Computed values

- Ca₄Sn₂N in I4₁/amd, P at the N position (P_N), substitution level 1/4: mBEEF DOS within ~0.4 eV of E_F 0.450 states/eV per atom
- TiSn₃S₄Te₄ in C2/m, Cl at the S position (Cl_S), substitution level 1/12: DFT-LDA DOS within ~0.4 eV of E_F 0.417 states/eV per atom
- NbMo₂Al₁₂ in Cm: GGA-PBEsol DOS within ~0.4 eV of E_F 0.432 states/eV per atom, energy of mixing ΔE_mix (reference states: MoAl₄ and NbAl₄, both in space group Cm) 17.33 meV atom⁻¹
- MgAg4Al2 in R-3m, In substituting for Mg, 1 in 4: r2SCAN+SOC DOS within ~0.4 eV of E_F 0.288 states/eV per atom
- Ta4AuC3 in P63/mmc, B substituting for C (site 2 of 2), 5.56% B: HSE DOS within ~0.4 eV of E_F 0.315 states/eV per atom
- TaWSe₄ in Pmma: rVV10 DOS within ~0.4 eV of E_F 0.518 states/eV per atom
- A15 V₃Au, Fe at the Au position (Fe_Au), substitution level 1/8: rev-vdW-DF2 DOS within ~0.4 eV of E_F 1.363 states/eV per atom
- Ba₃Sr₃Ca₈ in P1̄, neutral vacant Ba site (Vac_Ba) (next to 2 Ba, 6 Ca and 4 Sr), 28 atoms/cell: r²SCAN DOS within ~0.4 eV of E_F 1.282 states/eV per atom
- YAuAl in Pnma, Cd at the Au position (Cd_Au), substitution level 1/8: r2SCAN+SOC DOS within ~0.4 eV of E_F 0.457 states/eV per atom
- Mg₂B in P3̄m1: r²SCAN DOS within ~0.4 eV of E_F 0.280 states/eV per atom
- Cu₂ZnAsS₄ in I4̄2m, Cl at the S position (Cl_S), substitution level 1/16: GGA-PBEsol DOS within ~0.4 eV of E_F 0.273 states/eV per atom
- CoNi₂Si₆ in C2/m: vdW-DF (remark: doubtful: the k-mesh, or the interpolation on it, may be too coarse) DOS within ~0.4 eV of E_F 0.185 states/eV per atom